Simulation summary

Calculations on the reaction S(surface) + O2(g) → 2 O(surface) + 1/2 S2(g) on monolayer MoS2, after replacing 5.7 S per nm² by 2 O each (1.40 nm² cell) with r2SCAN+rVV10 (remark: not checked against measurements; a rebuilt layer, which a real surface needn't reach) yield a mean reaction energy (from zero up to this coverage) of -1.67 eV.